Calculated properties

DD-PBE0 on HSE06 geometries predicts that interstitial cadmium in diamond cubic elemental silicon [Fd-3m, No. 227] (charge +1, spin 1/2, about Td symmetry, nucleus: Si with 4 Si at 2.34 to 2.47 Å and 1 Cd at 2.54 Å, 2.54 Å from the atom with the most spin, mean of 4 alike) (remark: this charge is never the stable one; probably depends on the cell's size; the isotropic part lacks core polarization) has a ²⁹Si a_iso of -55.4 MHz and an anisotropic HF interaction constant b for ²⁹Si (defined by A∥ = a + 2b) of 0.65 MHz.